Computed values

r2SCAN+U predicts that Cs3 F6 Mo1 [I4/mmm] has a nearest neighbours (Mo–F) of 2.05 Å and a nearest neighbours (Cs–F) of 2.86 Å.
r2SCAN+rVV10 gives As1 Se4 U1 [P2/m] a hole mass (at 10° from the normal to the ab plane) of 0.41 m_e, a hole mass (at 10° from a) of 3.0 m_e and a hole mass (along b) of 3.3 m_e.
r2SCAN gives Ca16 Mg12 Pd1 [Cm] a resistivity times mean free path along worst axis of 33.6 ×10⁻¹⁶ Ω m².
r2SCAN predicts that N4 Ni1 Ti6 [Cmcm] has a shear modulus of 140 GPa, a Young's modulus of 352 GPa, a Poisson ratio of 0.25, a density of 5.55 g/cm³, a hydrostatic bulk modulus of 237 GPa and a universal anisotropy index of 0.07.
r2SCAN + spin-orbit coupling predicts that half-Heusler CoMnTe has an orbital moments (spins along a, Co) of -0.006 μB, an orbital moments (spins along a, Mn) of 0.022 μB and an orbital moments (spins along a, Te) of 0.004 μB.
r2SCAN gives Au5 Pd6 Zr1 [Cmmm] a mean interband ε2 from 800 to 2500 nm of 36.
r2SCAN predicts that Ag8In [I4/mmm] has a plasma frequency of 7.76 eV, a rms Fermi velocity of 12.3 ×10⁵ m/s, a resistivity times mean free path of 10.4 ×10⁻¹⁶ Ω m², a lowest plasma frequency of 7.64 eV, a highest plasma frequency of 8.00 eV and a resistivity times mean free path along best axis of 9.63 ×10⁻¹⁶ Ω m².
r2SCAN predicts that BaZnSi [P-6m2] (remark: metallic, and in good metals electrons carry most of the heat) has a bulk over shear modulus of 1.40, a longitudinal sound speed of 4.43 km/s, a transverse sound speed of 2.68 km/s, a mean sound speed of 2.96 km/s, a Debye temperature of 295 K and a minimum lattice thermal conductivity of 0.61 W/(m K).